Computed values

Within rMGGAC, fcc Ar (Fm-3m) is found to have an electron band mass of 0.62 mₑ. Experiment gives it an electron mass of 0.45 m_e (solid, from Wannier series of CH3I impurity, impurity exciton spectra). Within DFT-HSE06, Y2Co6Al3B (P-6m2) (-1% uniaxial strain along [0001]) (remark: doubtful) is found to have a magnetic moment of 0.71 μB/atom. Within HSE06+D3(BJ), NbHf2Se2Te4 (P3m1, #156) ((0001) biaxial strain, ε = +4.5%) is found to have an average DOS within approximately ±0.2 eV of the Fermi level of 0.223 states/eV per atom. Within DFT-HSE06, RhIr2Te8 (P-1, #2) (remark: doubtful: it includes the strain energy of another functional's geometry) is found to have a formation enthalpy of -0.43 eV/atom. Within DFT-HSE06, RuCrTa2 (P4/mmm, #123) is found to have a volume of 15.0 A^3/atom. Fe3Co4 (I4/mmm) was studied in MEAM (force field), where its Hill-averaged shear modulus GH equals 83.42 GPa, its E_Hill equals 221.4 GPa, its elastic constant C11 equals 252.1 GPa, its elastic constant C12 equals 192.3 GPa, its elastic constant C13 equals 192.9 GPa and its elastic constant C33 equals 258.9 GPa. Ga2Zn4N (I4_1/amd, #141) (lattice parameters set to Mg4Ga2N values) was studied in DFT-r2SCAN, where its mean nearest-neighbour (NN) spacing equals 2.343 Å and its average Zn-site bond length (first coordination sphere) equals 2.179 Å. Bi4Au3AgO8 (R-3m, #166) was studied in GW (G₀W₀@r²SCAN), where its computed energy gap equals 1.27 eV. Within DFT-r2SCAN, PdPt6Au2In3 (P3m1) (remark: doubtful: it includes the strain energy of another functional's geometry) is found to have a formation enthalpy of -0.26 eV/atom. C11H20N2O3 (P1, #1) was studied in HSE06+D3(BJ), where its computed minimum vertical band gap equals 6.380 eV. TiNb2Pb3O9 (P-3m1, #164) (lattice parameters set to Ba3Nb2TiO9 values) was studied in GAM, where its computed energy gap equals 0.00 eV. Within MACE-MPA-0 (machine-learned potential), Co2V (Fd-3m, #227) is found to have a lowest optical phonon frequency at Γ (imaginary shown as negative) of -55.92 cm-1. Within r²SCAN+D3(BJ), VW2Se4Te2 (P3m1, #156) ((0001) biaxial strain, ε = -2%) is found to have an average DOS within approximately ±0.2 eV of the Fermi level of 0.143 states/eV per atom, a degree of spin polarisation around EF of -90.15 % and a maximum atom-resolved spin moment of 1.074 μB. Within EAM (force field), Co3WMo (Cc, #9) is found to have a lowest optical phonon frequency at Γ (imaginary shown as negative) of 58.55 cm-1. ZnRhSi2 (P4/nmm) (+1.5% uniaxial strain along [010]) was studied in DFT-r2SCAN, where its average DOS within approximately ±0.2 eV of the Fermi level equals 0.281 states/eV per atom, its energy difference ΔE with respect to the unstrained lattice equals 1.290 meV/atom and its uniaxial stress (tension positive) equals 1.742 GPa. Within DFT-r2SCAN, NiIrPt2Si4 (Pm, #6) is found to have a volume of 14.1 A^3/atom. Within DFT-PBEsol, La3MgN (Pmmm, #47) ((010) biaxial strain, ε = -2%) is found to have an average DOS within approximately ±0.2 eV of the Fermi level of 1.070 states/eV per atom, an energy difference ΔE with respect to the unstrained lattice of 4.940 meV/atom and a mean in-plane stress σ∥ (positive = tensile) of -1.518 GPa. Within GLLB-SC, NbBiCa2O6 (C2/m, #12) (-2% strain applied along the [010] axis) is found to have a harmonic average of the effective mass of holes over crystal directions of 0.627 mₑ. Within DFT-r2SCAN, Ga2GeN (P6_3/mmc, #194) is found to have a formation enthalpy of 0.22 eV/atom. Al5Co4Mo (P4/mmm, #123) ((001) biaxial strain, ε = -2.4%) was studied in DFT-r2SCAN, where its volume equals 11.9 A^3/atom. C2H8FN4O4P (Cc) (at 1.5 GPa) was studied in r²SCAN+D3(BJ) (remark: without LO-TO splitting), where its ω_max(Γ) equals 3631 cm-1. Pb6SiO8 (F-43m, #216) was studied in SG4, where its harmonic average of the effective mass of holes over crystal directions equals 2.337 mₑ. W2ZnY2Pb2O12 (R-3, #148) ((0001) biaxial strain, ε = -0.5%) was studied in DFT-r2SCAN, where its harmonic average of the effective mass of holes over crystal directions equals 1.007 mₑ, its energy difference ΔE with respect to the unstrained lattice equals 0.665 meV/atom and its mean in-plane stress σ∥ (positive = tensile) equals -1.521 GPa. ZnGaCuPt (F-43m, #216) was studied in DFT-r2SCAN, where its formation enthalpy equals -0.37 eV/atom. SiGe (P-6m2) (-1.5% biaxial strain in the (10-10) plane) was studied in DFT-PBEsol, where its lowest optical phonon frequency at Γ (imaginary shown as negative) equals 56.42 cm-1. VNbB6 (Cm, #8) was studied in DFT-r2SCAN, where its average DOS within approximately ±0.2 eV of the Fermi level equals 0.138 states/eV per atom. Within DFT-r2SCAN, Ni3Co (P-6m2, #187) (+1.5% (0001) biaxial strain, out-of-plane dimension fixed) (remark: doubtful) is found to have an energy difference ΔE with respect to the unstrained lattice of 7.903 meV/atom. Within DFT-PBEsol, SnCdCu2S3Se (Cm, #8) (Cm configuration, 67% heteroatomic pairs) is found to have a volume of 21.5 A^3/atom. Within EAM (force field), AgPt7 (Fm-3m, #225) is found to have a volume of 15.0 A^3/atom. Within TASK, FeCaOTe (P2_1/m, #11) ((001) biaxial strain, ε = +2%) is found to have a magnetic moment of 0.00 μB/atom. Sn2CoNiSr (P4/nmm, #129) was studied in PET-OMat-S (machine-learned potential) (remark: without LO-TO splitting), where its ω_max(Γ) equals 213 cm-1. ZnWO2 (R-3m, #166) was studied in DFT-PBEsol, where its volume equals 11.8 A^3/atom.